Computed values

| formula | space group | theory | remark | result |
|---|---|---|---|---|
| monoclinic Tl2Hg2PdCl8 | C2/m | r2SCAN+rVV10 | - | hole mass (at 3° from a) 1.3 m_e; hole mass (along b) 7.9 m_e; hole mass (at 3° from the normal to the ab plane) 9.3 m_e |
| Ti2Co5AlB2 | P4/mbm | r2SCAN | - | net moment 0.15 μB per atom |
| cubic LiNbRuSn | F-43m | r2SCAN | - | mean electron mass 0.42 electron masses |
| orthorhombic Mg5In6Bi | Immm | r2SCAN | metallic, and in good metals electrons carry most of the heat | bulk over shear modulus 4.75; longitudinal sound speed 3.16 km/s; transverse sound speed 1.28 km/s; mean sound speed 1.45 km/s; Debye temperature 150 K; minimum lattice thermal conductivity 0.38 W/(m K) |